Simulation summary

Within DFT-r2SCAN, orthorhombic FeIrNiV (Pmmm) is found to have a C44 of 172 GPa, a C55 of 188 GPa and a C66 of 149 GPa. Within DFT-r2SCAN, triclinic H10O18S2Zn7 (P-1) is found to have an average net Bader charge per Zn atom of 1.39 e, an average net Bader charge per H atom of 0.62 e, an average net Bader charge per S atom of 4.04 e and an average net Bader charge per O atom of -1.33 e. tetragonal Hf2MgZr (P4mm) was studied in DFT-r2SCAN, where its L* (CIELAB colour) equals 81, its CIELAB a* (+ red, − green) equals 1, its yellowness (b*) equals 3 and its colour coordinate C* (CIELAB) equals 3. Within r2SCAN+rVV10, β-glycine (C2H5O2N) (P21) is found to have a H–N nearest-neighbor distance of 1.03 Å, a C–H nearest-neighbor distance of 1.09 Å and a C–O nearest-neighbor distance of 1.26 Å. Within DFT-r2SCAN, ScGa2 (I41/amd) is found to have a 3d orbital population per Sc atom (occupied states) of 2.0, a Sc 3d-band center vs. EF (occupied states) of -1.72 eV, a 4s orbital population per Ga atom (occupied states) of 1.1, a Ga 4s-band center vs. EF (occupied states) of -6.12 eV, a 4p orbital population per Ga atom (occupied states) of 2.1 and a Ga 4p-band center vs. EF (occupied states) of -3.05 eV. cubic K4O12PbU3 (Im-3m) was studied in r2SCAN shifted to the HSE06 gap, where its direct absorption edge (α = 10 μm⁻¹) equals 4.22 eV, its direct absorption coefficient at 589 nm equals 0.00 per μm and its ideal PCE at 0.5 μm absorber thickness (direct transitions only) equals 0.0 %. triclinic C11H17F3N2O2 (P-1) was studied in r2SCAN+rVV10 shifted to the HSE06 gap, where its principal refractive index at 589 nm (36° from b) equals 1.53, its RI at 589 nm (42° from the c axis) equals 1.59 and its n (λ = 589 nm, E at 17° to a) equals 1.82. Within DFT-r2SCAN, tetragonal Al4PtSc5 (P4/mmm) is found to have a formation enthalpy of -0.65 eV/atom. triclinic C6F6Na4O12Sn4 (P-1) was studied in DFT-r2SCAN, where its average net Bader charge per Na atom equals 0.91 e, its average net Bader charge per Sn atom equals 1.50 e, its average net Bader charge per C atom equals 1.75 e, its average net Bader charge per O atom equals -1.27 e and its average net Bader charge per F atom equals -0.81 e. Within DFT-r2SCAN, rhombohedral COY2 (R-3m) is found to have a K0 of 138 GPa. C6H14O5 (P21) was studied in r2SCAN+rVV10 shifted to the HSE06 gap, where its RI at 589 nm (22° from the c axis) equals 1.56, its n (λ = 589 nm, E at 18° to a) equals 1.57 and its refractive index for 589 nm light polarised parallel to the b-axis equals 1.58. rhombohedral Ba2NiPt6Si (R-3m) was studied in DFT-r2SCAN, where its 3p orbital population per Si atom (occupied states) equals 2.9 and its Si 3p-band center vs. EF (occupied states) equals -4.13 eV. orthorhombic Hf2N4Th (Cmcm) was studied in DFT-r2SCAN, where its average volume per atom equals 13.3 A^3/atom. SmCu2Ge2 (I4/mmm) was studied in DFT-r2SCAN, where its formation enthalpy equals -0.58 eV/atom. NaY2SbO6 (R3) was studied in DFT-r2SCAN, where its energy separation between the two highest valence bands equals 0.02 eV. Within DFT-r2SCAN, orthorhombic Fe5Pt4Rh (Pmmm) is found to have a ρλ product along the least favorable axis of 38.5 ×10⁻¹⁶ Ω m². Within r2SCAN+rVV10, tetragonal Cl6HgPdRb2 (I4/mmm) is found to have a Pd–Cl nearest-neighbor distance of 2.32 Å, a Hg–Cl nearest-neighbor distance of 2.37 Å and a Rb–Cl nearest-neighbor distance of 3.66 Å. Within DFT-r2SCAN, tetragonal HoO4V (I41/a) is found to have an EFG Vzz (V) of 5.20 ×10²¹ V/m², a vanadium electric field gradient (EFG) asymmetry parameter of 0.00, an absolute value of eQV_zz/h at the vanadium nucleus of 6.54 MHz, a V NQR frequency ν_NQR (highest line) of 1.40 MHz, an EFG Vzz (O) of 3.12 ×10²¹ V/m² and an oxygen electric field gradient (EFG) asymmetry parameter of 0.56. Within DFT-r2SCAN, Mg2ZnIn2 (Amm2) is found to have a Zn–In nearest-neighbor distance of 2.73 Å, a Mg–Zn nearest-neighbor distance of 2.96 Å and a Mg–In nearest-neighbor distance of 3.10 Å. Within r2SCAN+rVV10, tetragonal AuBiCa4O (I4mm) is found to have a Ca–O nearest-neighbor distance of 2.33 Å, a Ca–Au nearest-neighbor distance of 2.94 Å and a Ca–Bi nearest-neighbor distance of 3.25 Å. Within DFT-r2SCAN, tetragonal BCo2GeY (I4mm) is found to have an EFG Vzz (Ge) of 4.90 ×10²¹ V/m², a germanium electric field gradient (EFG) asymmetry parameter of 0.00, an absolute value of eQV_zz/h at the germanium nucleus of 23.2 MHz, a Ge NQR frequency ν_NQR (highest line) of 3.87 MHz, an EFG Vzz (B) of 1.33 ×10²¹ V/m² and a boron electric field gradient (EFG) asymmetry parameter of 0.00. Within DFT-HSE06, triclinic C9H7NaO7 (P-1) is found to have a calculated energy band gap of 4.29 eV. K4Sc3PaS8 (R-3m) was studied in DFT-r2SCAN, where its absolute value of the spin moment μS at the Pa site (SOC included) equals 0.90 μB and its total spin magnetic moment with spin-orbit coupling equals 1.66 μB per formula unit. LaZrAl4 (F-43m) was studied in DFT-r2SCAN, where its dNN(Al–Al) equals 2.76 Å, its La–Al nearest-neighbor distance equals 3.25 Å and its Zr–Al nearest-neighbor distance equals 3.25 Å. CsHg(CO3)2 (C2/c) was studied in DFT-r2SCAN, where its formation enthalpy equals -1.24 eV/atom. Within r2SCAN+U, monoclinic BBiNi2O10P2 (P21/m) is found to have a 2p orbital population per B atom (occupied states) of 1.0, a B 2p-band center vs. VBM (occupied states) of -6.13 eV, a 3p orbital population per P atom (occupied states) of 1.1, a P 3p-band center vs. VBM (occupied states) of -5.61 eV, a 2p orbital population per O atom (occupied states) of 5.1 and an O 2p-band center vs. VBM (occupied states) of -3.24 eV. Within DFT-r2SCAN, Sc4AlC2Bi (P-6m2) is found to have a L* (CIELAB colour) of 75, a CIELAB a* (+ red, − green) of -2, a yellowness (b*) of 8 and a colour coordinate C* (CIELAB) of 9. Within DFT-r2SCAN, orthorhombic AgBa3Pd (Cmcm) is found to have a C44 of 0.2 GPa, a C55 of 7.2 GPa and a C66 of 14.9 GPa. Within DFT-r2SCAN, orthorhombic CGeLa3 (Pmc21) is found to have an average volume per atom of 27.0 A^3/atom. Within DFT-r2SCAN, La2PdSi (Amm2) is found to have a C44 of 14.9 GPa, a C55 of 28.4 GPa and a C66 of 32.0 GPa. monoclinic FeK2O6P2 (C2/m) was studied in r2SCAN+U, where its electron effective mass for density of states calculations equals 12 m0, its Nc at 300 K equals 1e+21 cm⁻³, its energy offset of the next same-spin conduction band equals 0.07 eV, its mh equals 19 m0, its mdh* equals 17 m0 and its valence-band effective DOS at 300 K equals 1.7e+21 cm⁻³. Within r2SCAN+rVV10, trigonal InS2Ti (P3m1) is found to have an In 5s projected DOS at the Fermi level (states/eV per In atom) of 0.12, an In 5p projected DOS at the Fermi level (states/eV per In atom) of 0.45, a Ti 3d projected DOS at the Fermi level (states/eV per Ti atom) of 1.19 and a S 3p projected DOS at the Fermi level (states/eV per S atom) of 0.11.